BaSrTi2O6 (space group P4mm, #99), neutral O-site vacancy (V_O) (site 1 of 4), supercell size: 30 atoms by DFT (PBE) (remark: doubtful: the moment doesn't fit the electron count, so bands are partly filled on this k-mesh) => net spin moment of the cell 1.423 μB, largest spin moment on one atom 0.155 μB
W4S5Se3 (space group P3m1, #156), Ta substituting for W (Ta_W) (site 4 of 4), 1-in-12 replacement by PBE+D3(BJ) (remark: doubtful) => net spin moment of the cell 0.205 μB, largest spin moment on one atom 0.034 μB
Ge3Si3N8 (space group Pm), Al substituting for Si (site 1 of 3), 1 in 6 by DFT (PBEsol) (remark: doubtful) => net spin moment of the cell 0.020 μB, largest spin moment on one atom 0.003 μB
CaMgS2 (space group R-3m), Ga substituting for Mg, 1 in 7 by DFT (PBE) => net spin moment of the cell 1 μB, largest spin moment on one atom 0.442 μB
La4S3Te3 (space group Cm, #8), Sb substituting for Te (Sb_Te) (site 3 of 3), 1-in-9 replacement by PBE+D3(BJ)-ATM => net spin moment of the cell 1 μB, largest spin moment on one atom 0.361 μB
TiMoN2 (space group P3m1), O substituting for N (site 2 of 4), 25% O by DFT-LDA (remark: doubtful) => net spin moment of the cell 0.000 μB
cubic SrTiO3, In substituting for Ti (In_Ti), 1-in-8 replacement by r2SCAN meta-GGA (remark: doubtful) => net spin moment of the cell 0.004 μB, largest spin moment on one atom 0.000 μB
GeSi3O8 (space group P2/m, #10), neutral Ge-site vacancy (V_Ge), supercell size: 48 atoms by DFT-LDA (remark: doubtful: the moment doesn't fit the electron count, so bands are partly filled on this k-mesh) => net spin moment of the cell 2.477 μB, largest spin moment on one atom 0.258 μB
SiC3 (space group R3m, #160), neutral C-site vacancy (V_C) (next to 4 C), 28-atom supercell under -0.75% (0001) biaxial strain ({111} of the parent cubic lattice) by TPSS => net spin moment of the cell 2 μB, largest spin moment on one atom 0.309 μB
Hf2ZrTiO8 (space group Pm, #6), neutral Hf-site vacancy (V_Hf) (site 1 of 2), supercell size: 24 atoms by r²SCAN+D3(BJ)-ATM => net spin moment of the cell 4 μB, largest spin moment on one atom 0.776 μB
2H-SiC (space group P63mc), In substituting for Si, 1 in 18 by DFT (PBE) (remark: doubtful) => net spin moment of the cell 0.330 μB, largest spin moment on one atom 0.033 μB
defect chalcopyrite ZnAl2Se4, Ge substituting for Al (Ge_Al) (site 2 of 2), 10% Ge doping by r2SCAN meta-GGA => net spin moment of the cell 1 μB, largest spin moment on one atom 0.154 μB
HfZrO4 (space group P-4m2, #115), neutral Hf-site vacancy (V_Hf), supercell size: 24 atoms by DFT (PBEsol) => net spin moment of the cell 4 μB, largest spin moment on one atom 0.411 μB
SbVSe4 (space group P-6m2, #187), Sn substituting for vanadium (Sn_V), ε_biaxial = +2%, strain plane (0001) in the ordered-cell basis, doping level 1/4 by DFT (PBE) (remark: doubtful) => net spin moment of the cell 3.533 μB
ScCu2AlO4 (space group P-3m1), neutral Sc vacancy, 32-atom cell by DFT (PBE) => net spin moment of the cell 3 μB, largest spin moment on one atom 0.214 μB
Cs5RbCl6 (space group P-3m1, #164), neutral Cl-site vacancy (V_Cl) (site 1 of 3), supercell size: 36 atoms by PBE+D3 (remark: doubtful: the moment doesn't fit the electron count, so bands are partly filled on this k-mesh) => net spin moment of the cell 0.557 μB, largest spin moment on one atom 0.070 μB